Crystal & Symmetry & Case & Functional & Remark & Result \\
\hline
CuGeAsTe & No. 24 & - & r2SCAN+rVV10 & - & magnetic moment 0.0 Bohr magnetons per atom \\
Ba$_{12}$Ga$_3$O$_5$ & No. 230 & - & HSE06+D3 & - & mean atomic volume 32 Å³/atom \\
wolframite indium tantalate & No. 13 & gap: HSE06, wavelength: 589, thickness: 500 & r2SCAN with independent particles and HSE06's gap, at 589 nm & - & sub-direct-gap refractive index n(589 nm) 2.10; double refraction at 589 nm (if that is longer than the direct-gap wavelength) 0.067 \\
La$_4$CoBi$_2$ & No. 139 & - & r2SCAN+rVV10 & - & E$_f$ -0.8 eV/atom \\
Ti$_6$ON$_2$ & No. 136 & spin-orbit: if heavy & phonons alone in r2SCAN, at 300 K & - & electron-phonon resistivity ρ$_e$-ph at T = 300 K 34.07 μΩ cm; r2SCAN electron mean free path at 300 K, including any spin-orbit correction 5.2 nm \\
PdVO$_3$ & No. 2 & - & r2SCAN+U & - & MFP above which phonons contribute half of κ$_L$ at 300 K from the Boltzmann transport equation with r²SCAN+U 62.8 nm; relative weight of four-phonon processes in the scattering of heat-conducting phonons at 300 K (r2SCAN+U Boltzmann transport) 5.3 % \\
AgInS2 & Pna21 & - & HSE06 & - & electron complexity factor (HSE06) 0.9; smallest principal electron effective mass (HSE06) 0.16 m0; largest principal electron effective mass (HSE06) 0.18 m0; minimum vertical separation between the two lowest conduction bands near the CBM (HSE06) 1.41 eV; assured HSE06 conduction-band complexity factor 0.9; assured electron DOS mass m$_{de}$ calculated with the HSE06 hybrid functional 0.17 m0 \\
LuCu$_4$In & No. 186 & (21$\bar{3}$0) surface plane & r2SCAN & - & WF 4.1 eV \\
Bi$_2$InS$_4$ & No. 166 & - & r2SCAN+rVV10, for the best-conducting or the mean polarisation & - & threshold energy for interband transitions to give ε″ = 1 (most conductive or averaged polarisation) 0.43 eV \\
GdV2O4 & I41/amd & - & Boltzmann equation in r2SCAN & without scattering by electrons or spins & κ$_L$,max/κ$_L$,min at 300 K (r2SCAN, BTE) 1.26; smallest principal value of the lattice thermal conductivity tensor at 300 K calculated with the r²SCAN functional 5.99 W/mK; average κ$_L$ at 300 K (BTE, r2SCAN) 7.03 W/mK \\
α-praseodymium metaborate & - & - & r2SCAN+rVV10 & - & density ρ 4.38 g/cm^3; energy above the lowest-energy combination of other phases 10 meV atom⁻¹ \\
Nd(C4H10O4)Cl3·6H2O & P-1 & - & HSE06 & 4f levels left out & calculated bandgap energy 6.7 eV \\
trigonal magnesium antimonide & - & - & HSE06 & - & calculated lowest direct bandgap 1.82 eV \\
RbCO2N5 & Cc & - & r2SCAN+rVV10 & - & lowest optical phonon frequency at Γ 38 cm^-1; maximum zone-center phonon frequency with LO-TO splitting 1572 cm^-1 \\
Ag$_2$ZnGeTe$_4$ & No. 82 & temperature: 600, bands: hse06, carriers: holes, doping: 19 & r2SCAN's bands fitted to HSE06's (with spin-orbit coupling) & - & HSE06+SOC band gap of the bands used 0.68 eV \\
GaAlN2 & Pna21 & - & r2SCAN+rVV10 & - & density ρ 4.78 g/cm^3; energy above the lowest-energy combination of other phases 2 meV atom⁻¹; E$_{coh}$ per atom 5.29 eV/atom \\
La$_2$RhZn$_{16}$ & No. 160 & - & r2SCAN & - & E$_f$ -0.3 eV/atom \\
Mn$_7$Ni$_9$ & No. 139 & - & r2SCAN & - & elastic shear modulus 90 GPa; tensile modulus 228 GPa \\
Mg$_2$Si (magnesium silicide) & No. 225 & (110) surface plane & r2SCAN+rVV10 & - & surface energy per unit area 1.0 J/m2 \\
TaNb12In3 & Pmmm & - & r2SCAN & - & mean atomic volume 19 Å³/atom \\
K2Cu3Ge5O14 & P-1 & - & r2SCAN+U & without LO-TO splitting & highest Γ-point phonon frequency 898 cm^-1 \\
PtTl$_2$ & No. 140 & - & the Boltzmann equation for a metal (on r2SCAN's electron-phonon coupling, with PBEsol's spin-orbit correction) & - & r2SCAN electron mean free path at 300 K, including any spin-orbit correction 3.7 nm; resistivity due to phonon scattering at 300 K, calculated with the r2SCAN functional and any correction for spin-orbit interaction 54.31 μΩ cm; r2SCAN resistivity of a square wire of width 8 nm at 300 K, including any spin-orbit correction 67.0 μΩ cm; τ$_{Drude}$ (300 K, r2SCAN, SOC-corrected where applicable) 4.5 fs; resistivity anisotropy ρ$_{max}$/ρ$_{min}$ 1.54; phonon-limited resistivity along the most conductive direction at 300 K 47.97 μΩ cm \\
Sr$_2$TeBr$_2$ & No. 164 & - & r2SCAN+rVV10 & - & density ρ 4.40 g/cm^3; energy above the lowest-energy combination of other phases 29 meV atom⁻¹; E$_{coh}$ per atom 4.11 eV/atom \\
chalcopyrite silver aluminum selenide & - & - & HSE06 with spin-orbit coupling where it matters, at 300 K & - & HSE06 hole DOS mass 1.06 m0 \\